First-principles data

## 4H-carborundum, In_{Si} defect, polytype: 4H, site: Si (hexagonal), charge: -1 e
HSE06 (partly with r2SCAN force constants) + T-matrix results
remark: not checked against measurements; the defect's scattering is probably a little low; a charged defect's resonance can depend on the cell's size; from a small supercell, whose images affect the defect strongly
lowest resonant phonon-scattering frequency, sharp or broad, from the scattering phase shifts: 4.5 THz